Computed values

Ca3Ge2P4 (P2_1/c) / r2SCAN + spin-orbit coupling / bandgap (r2SCAN, SOC included) 1.00 eV
RbK3In2Cl6 (C2/m) / r2SCAN+rVV10 / average volume of rubidium atoms by Bader partitioning 27.9 Å^3 / average volume of potassium atoms by Bader partitioning 21.2 Å^3 / average volume of indium atoms by Bader partitioning 31.9 Å^3 / average volume of chlorine atoms by Bader partitioning 37.2 Å^3
Rb3CaSn2Cl9 (P-3m1), 119Sn Mössbauer spectrum / r2SCAN+rVV10 / tin isomer shift referenced to SnO2 or CaSnO3 4.33 mm/s / electric quadrupole splitting at the tin nucleus 0.01 mm/s / zz component of the Sn electric-field-gradient tensor in its principal axis system -0.114 ×10²¹ V/m² / electric field gradient asymmetry η at the tin nucleus 0.00
Na3CoF7 (Cm) / HSE06 hybrid DFT / calculated minimum direct energy gap 2.08 eV
Ca3Ag3Ga8 (Immm) / r2SCAN meta-GGA / volume per atom 19.4 Å3/atom
AcBiOSe2 (P4/nmm) / r2SCAN+rVV10 / average volume of bismuth atoms by Bader partitioning 25.1 Å^3 / average volume of actinium atoms by Bader partitioning 22.9 Å^3 / average volume of oxygen atoms by Bader partitioning 13.8 Å^3 / average volume of selenium atoms by Bader partitioning 34.1 Å^3
MoTeSe (R3m) / r2SCAN+rVV10 / electron effective mass for density of states calculations 2.0 m₀ / N_C (300 K) 7.3e+19 cm^-3 / energy of the next conduction band above the lowest one 0.73 eV / effective mass of a hole (m*_h) 1.1 m₀ / valence band DOS mass 1.1 m₀ / effective density of states at the valence band edge at 300 K 3e+19 cm^-3
Nb2PtAu (P4/mmm) / r2SCAN meta-GGA / G 91.3 GPa / Young's modulus of elasticity 240 GPa / negative ratio of transverse to axial strain 0.32 / ρ 14.4 g cm⁻³ / bulk modulus (K) 218 GPa / universal anisotropy factor A_U 1.2
C16H18FNO2 (C2) / r2SCAN+rVV10 / volume per atom 9.4 Å3/atom
BaSr2Cu (Cmcm) / r2SCAN+rVV10 / minimum barium–copper bond distance d_min 3.21 Å / minimum strontium–copper bond distance d_min 3.22 Å
CeCo2CmO6 (P21) / r2SCAN+U / average volume of cerium atoms by Bader partitioning 14.9 Å^3 / average volume of cobalt atoms by Bader partitioning 8.0 Å^3 / average Bader volume of Cm 16.0 Å^3 / average volume of oxygen atoms by Bader partitioning 11.7 Å^3
C6H6MnO6S (Pnma) / r2SCAN+rVV10 / mean Mn spin magnetic moment including the spin polarization it induces 5 μB